| Compound | Symmetry | Case | Theory | Remark | Result |
|---|---|---|---|---|---|
| hexagonal gallium nitride (GaN) | P6$_3$mc | Ga-site Cd at an a-type TED, Burgers vector 1/3⟨11-20⟩, line along [0001], glide plane (1-100), core structure: 5/7 ring, one defect per 10.4 Å of line | DFT-r2SCAN | this method missed its lab check in Si | defect–dislocation binding energy (>0 attractive), Fermi level 51% up the band gap, core charge 0, bulk charge -1 1.47 eV; dislocation binding energy of the defect with charge 0, positive if attractive 2.47 eV; dislocation binding energy of the defect with charge -1, positive if attractive 1.40 eV |
| gas-phase silyl group transfer between Ga(CH$_3$)$_3$ and Si$_2$Cl$_6$ producing Ga(SiCl$_3$)(CH$_3$)$_2$ and SiCl$_3$CH$_3$ | - | - | ωB97M-V//ωB97X-D3(BJ) | not checked against measurements | heat of reaction ΔH at 298 K -60.8 kJ mol⁻¹; Δ$_r$G(100 °C, 1 bar) -69.0 kJ mol⁻¹; Δ$_r$G(200 °C, 1 bar) -71.6 kJ mol⁻¹; Δ$_r$G(300 °C, 1 bar) -74.3 kJ mol⁻¹; Δ$_r$G(400 °C, 1 bar) -77.1 kJ mol⁻¹ |
| clean (111)-oriented Cu$_2$O surface | - | C atom (in C5HF6O2; bonded to H and 2 C) of reacted hexafluoroacetylacetone (enol) (split into C5HF6O2 (on Cu) and H (on O)), adsorbed at a surface density of 0.81 × 10¹⁴ per cm² | r2SCAN+rVV10 | another termination may be more stable; the surface is metastable, as it has a lower form; includes a rearrangement of the slab; other products may be lower | C-H bond distance 1.08 angstrom; r(C-C) 1.40 angstrom; height above the topmost non-hydrogen atom of the adsorbate-free surface 2.5 angstrom |
| the reaction Ta(CH3)3Cl2* → Ta(CH2)(CH3)2Cl2* + H* on Al-terminated Al3Ta(110) precovered with 17.2 H per nm² | - | 1.4 nm² cell | rev-vdW-DF2 | this method missed its lab check on clean surfaces' barriers; the surface itself rearranges; the layer rearranges into a higher form than its reference, and a lower one may exist; the search may have missed a lower arrangement of the layer; may include a further rebuilding of the surface; a lower path may have been missed | barrier height from the adsorbed reactant to the transition state 1.42 eV; TS energy vs. gas-phase reactant 0.74 eV |
| α-quartz SiO$_2$ | P3$_2$21 | Re dopant on a Si site, charge +2, spin 1/2, about C2 symmetry, nucleus: O with 1 Si at 1.72 Å and 1 Re at 1.77 Å, 1.77 Å from the atom with the most spin, mean of 2 alike | r2SCAN on HSE06 geometries | in a test radical the isotropic part was over 25% off the all-electron value | ¹⁷O isotropic hyperfine coupling constant -7.81 MHz; anisotropic ¹⁷O hyperfine coupling constant b (A∥ = a + 2b) -13.5 MHz |
| Al(dmap)(CH3)2 adsorbed on Al-terminated θ-CuAl2(001) precovered with 3.3 dmap per nm² | - | 1.83 nm² cell, dmap: 1-dimethylamino-2-propoxide | rev-vdW-DF2 | this method missed its lab check on clean surfaces | ΔE$_{ads}$ (negative for stable adsorption) -0.57 eV |
| Si(100)-(2×1), with one H on each dimer atom | - | one impact of a neutral 25 eV Ne atom, incident along the normal, on a line that passes 1.92 Å from Si 1.2 Å below the top and 0.14 Å from Si 2.5 Å below the top, slab at 0 K, depths below the host's highest atom, negative above it | r2SCAN molecular dynamics | one trajectory, not a mean | distance between the projectile and the closest atom at time 0.8 fs 2.86 angstrom; distance between the projectile and the closest atom at time 5 fs 2.73 angstrom; distance between the projectile and the closest atom at time 9.2 fs 2.74 angstrom; distance between the projectile and the closest atom at time 13.5 fs 2.50 angstrom; distance between the projectile and the closest atom at time 17.8 fs 2.16 angstrom; distance between the projectile and the closest atom at time 22.4 fs 1.56 angstrom |
| 2H-MoS$_2$ | P6$_3$/mmc | Ti dopant on a Mo site neighboring an O dopant on a S site, 2H polytype, at the measured lattice, charge 0, atom: Mo with 1 O at 2.05 Å and 5 S at 2.39 to 2.41 Å, 2.0 Å from the defect | r2SCAN ΔSCF | such values missed their lab check, which had only other elements | E$_B$(Mo 3d) − E$_B$(Mo 3d, perfect crystal) -0.04 eV; initial-state contribution to the Mo 3d core-level shift relative to the perfect crystal 0.04 eV; final-state contribution to the Mo 3d core-level shift relative to the perfect crystal -0.08 eV |
| intergranular diffusion of Ti along the Σ5 (310)[001] symmetrical tilt boundary in fcc Al | - | - | RPBE | the same calculation in r2SCAN missed its lab check | migration energy of the substitutional titanium–aluminum vacancy complex along [001] 1.02 eV; migration activation energy E$_m$ of interstitial(cy) Ti parallel to [001] 0.96 eV; migration activation energy E$_m$ of interstitial(cy) Ti parallel to [1$\bar{3}$0] 1.31 eV |
| gaseous GaBr3(py) | - | name: tribromo(pyridine)gallium | G0W0@ωB97X-D3(BJ)//ωB97X-D3(BJ) | not checked against measurements | IE of occupied level 14, numbered from the top with degenerate levels merged 17.7 eV; IE of occupied level 15, numbered from the top with degenerate levels merged 19.3 eV; IE of occupied level 16, numbered from the top with degenerate levels merged 22.0 eV; IE of occupied level 17, numbered from the top with degenerate levels merged 23.1 eV; IE of occupied level 18, numbered from the top with degenerate levels merged 23.6 eV; IE of occupied level 19, numbered from the top with degenerate levels merged 25.8 eV |
| reaction Mo(CH2CHCH2)Cp(CO)2* → Mo(cyclo[CCHCHCHCH])(CH2CHCH2)(CO)2* + H* on Mo(321) precovered with 10.8 NH per nm² | - | 1.67 nm² surface supercell | harmonic transition-state theory on RPBE//rev-vdW-DF2 | the barrier may be far too high, as the top wasn't joined to the reactant; any barrier to entering the layer is left out; no saddle, as the path falls straight to the products; may be too fast, as any rise to the separated fragments isn't counted | log10 of the reactive sticking coefficient at 300 °C, neglecting site blocking by the layer -22.8 |
| HfS$_2$ in space group P-3m1 doped to 3.1×10²⁰ cm⁻³ with Re on the Hf sublattice (2.08% of sites) | - | bulk layered host at its undoped r2SCAN+rVV10 lattice constants, regularly spaced neutral dopants, without spin-orbit effects | r2SCAN on r2SCAN+rVV10 geometries | not checked against measurements; one dopant per cell can't show mixed charge states | number of free carriers each dopant contributes to the host bands 0.00 |
| clean Ta-terminated θ-TaN(0001) | - | ordered monolayer of the phosphonic acid C12H27O3P (R-PO(OH)2 → RPO3H* + ½ H2, R = dodecyl), coverage 4.48 molecules nm⁻², 1 per surface cell | rev-vdW-DF2 | - | number of gauche defects in the chains 0 per cell; avg. no. of bonds to substrate 3 per molecule; mean bonding distance between oxygen in the molecule and tantalum in the surface 2.23 angstrom |
| reaction Ru(Me-amd)2(CO)2* → Ru(Me-amd)2(CO)* + CO* on Al-terminated RuAl(100) precovered with 1.9 CH3CH(CH2)CH3 per nm² | - | 1.61 nm² cell, Me-amd: N,N'-dimethylacetamidinate | harmonic transition-state theory on optB88-vdW//rev-vdW-DF2 | the same calculation in rev-vdW-DF2 missed its lab check on clean surfaces' barriers; the saddle has no imaginary mode on a rigid slab; DFT didn't follow the whole path; may be too fast, as any rise to the separated fragments isn't counted | lg(k$_{fwd}$/s⁻¹) at 200 °C 5.7; lg(k$_{fwd}$/s⁻¹) at 300 °C 6.7; lg(k$_{fwd}$/s⁻¹) at 400 °C 7.4; log10 of the reactive sticking coefficient at 300 °C, neglecting site blocking by the layer 0.0 |
| beta-Ga$_2$O$_3$ | C2/m | Zn dopant on a Ga site neighboring an Al dopant on a Ga site, charge 0, spin 1/2, on the Ga site with 4 O at a mean 1.84 Å and the Ga site with 6 O at a mean 2.00 Å, about C1 symmetry, nucleus: Ga with 4 O at 1.81 to 1.91 Å, 1.91 Å from the atom with the most spin | DD-PBE0 on HSE06 geometries | - | C$_Q$(⁶⁹Ga) 29.9 MHz; Voronoi spin population of the atom -0.006 electrons |
| bare m-ZrO$_2$($\bar{1}$11) surface | - | C atom (bonded to 3 H and Si; one of 3 alike) of intact adsorbed SiMe3(OMe), adsorbed at a surface density of 0.75 × 10¹⁴ per cm² | r2SCAN+rVV10 | at best metastable, as a reacted form is lower | C-H bond distance 1.09 angstrom; C-Si bond distance 1.86 angstrom; height above the topmost non-hydrogen atom of the adsorbate-free surface 3.8 angstrom |
| a-InZnO (In:Zn = 2:1) | - | O atom (bonded to 2 In and 1 Zn; to 3 In and 1 Zn without the defect; 3.10 Å from the defect) at an O vacancy (charge +2; the missing O was bonded to 3 In; nearest metals In at 2.3 Å, In at 2.7 Å, In at 2.8 Å, Zn at 2.9 Å and Zn at 3.0 Å) | DFT-r2SCAN | such values missed their lab check; a learned potential made the glass; includes a lasting rearrangement of the glass | ¹⁷O quadrupole coupling C_Q (eQV_zz/h) 3.90 MHz; electric-field-gradient (EFG) asymmetry η 0.05 |
| added oxygen atom in amorphous W$_{50}$Si$_{20}$N$_{30}$ | - | in one cell, at the most stable site, with nearby atoms Si 1.65, W 2.00, W 2.15 Å away, without zero-point energy | PBEsol on rescaled r2SCAN geometries | not checked against measurements; a learned potential made the glass | absorption energy per atom at the most stable site relative to triplet-state O$_2$ gas -2.93 eV |
| bare h-La$_2$O$_3$(0001) | - | F atom (bonded to Mo; one of 3 alike) of intact adsorbed MoF6, adsorbed at a surface density of 0.83 × 10¹⁴ per cm² | HSE06 ΔSCF on r2SCAN+rVV10 geometries | not checked against measurements; partly dissociated, with a bond stretched by over 18%; at best metastable, as a reacted form is lower; a bond of the surface opens; a little less sure, as it converged slowly | chemical shift ΔE$_b$ of the fluorine 1s binding energy relative to fluorine bonded to molybdenum in MoF$_6$ vapour -3.67 eV |
| (001)-oriented polar orthorhombic Hf$_{0.5}$Zr$_{0.5}$O$_2$ (space group Pca2_1) between short-circuited tantalum-terminated TaN(111) electrodes | - | 8 cation planes thick, ordered alloy, rock-salt TaN strained to fit the film, abrupt single-domain model, polarization counted from cubic fluorite, with 1/2 H added for each outermost cation at its top interface, polarized toward the top interface, at the interface that the polarization points toward | r2SCAN+rVV10 | not checked against measurements; an electrode reconstructed | maximum height of the film's O atoms above its outermost cation plane 1.72 angstrom |
| ZB InP | - | Sn dopant on an In site neighboring a Be dopant on an In site, charge 0, atom: Be with 4 P at 2.23 to 2.30 Å, part of the defect | r2SCAN ΔSCF | such values missed their lab check, which had only other elements; one k-point can split like atoms by about 0.3 eV | Be 1s core-level binding energy shift relative to substitutional Be on the In site in charge state -1 0.32 eV |
| amorphous indium gallium zinc oxide with an atomic ratio of In:Ga:Zn = 1:2:1 | - | Ga atom (neighbours O at 1.75, 1.79 and 1.83 Å; nearest metal Zn at 2.59 Å; 2.38 Å from the defect) at an O vacancy (charge +2; the missing O was bonded to 2 In and 1 Ga; nearest metals Ga at 2.4 Å, In at 2.4 Å, In at 2.4 Å, Zn at 3.0 Å and In at 3.6 Å) | LAK on r2SCAN geometries | such values missed their lab check; a learned potential made the glass | C_Q(⁷¹Ga) 55.1 MHz; electric-field-gradient (EFG) asymmetry η 0.59 |
| hydroxylated monoclinic HfO2(001), with 7.6 bridging OH per nm², then modified (OH replaced by F: 5.7 per nm²) | - | recoil ejection of Hf from the surface, Hf kicked along the outward surface normal with 21.52 eV, bonded by 4 Hf-O and 2 Hf-F bonds, 1.16 Å beneath the topmost atom, 1.06 nm² supercell, T = 0 K, single trajectory | r2SCAN molecular dynamics | may be off, as the trajectory didn't conserve energy well | net potential-energy increase ΔE$_p$ after 110.8 fs 12.41 eV; net potential-energy increase ΔE$_p$ after 136.04 fs 11.99 eV; net potential-energy increase ΔE$_p$ after 166 fs 12.45 eV; net potential-energy increase ΔE$_p$ after 191.5 fs 12.62 eV; net potential-energy increase ΔE$_p$ after 221.5 fs 13.79 eV; net potential-energy increase ΔE$_p$ after 253 fs 14.15 eV |
| the reaction Co(CH2CHCH2)(CO)3* → Co(CO)3* + CH2CHCH2* on Co/Si-terminated CoSi(100) precovered with 2.6 CH2CHCH2 per nm² | - | 1.56 nm² cell | harmonic transition-state theory on r2SCAN+rVV10//rev-vdW-DF2 | the same calculation in rev-vdW-DF2 missed its lab check on clean surfaces' barriers; the slab's lower magnetic state isn't used; may be too fast, as any rise to the separated fragments isn't counted | lg(k$_{fwd}$/s⁻¹) at 200 °C 0.1; lg(k$_{fwd}$/s⁻¹) at 300 °C 2.6; lg(k$_{fwd}$/s⁻¹) at 400 °C 4.3 |